According to optB88-vdW//rev-vdW-DF2, the reaction Al(CH3CH(CH2)CH3)2(CH3O)* → Al(CH3CH(CH2)CH3)2* + CH3O* on Al-terminated Al3Ta(110) (remark: this method puts whole depositions too far uphill; a bond is so stretched that an adsorbate may be little more than its pieces) has a ΔEr (each adsorbed species calculated separately) of 0.63 eV.
At the r²SCAN with semicore states level, an O atom (bonded to 1 In and 2 Zn at 1.94 to 2.06 Å) in low-density amorphous InGaZnO4 (5.24 g/cm³) (pristine structure from quench run 4) (remark: such values missed their lab check; a learned potential made the glass) shows a ¹⁷O quadrupole coupling C_Q (eQV_zz/h) of 5.27 MHz.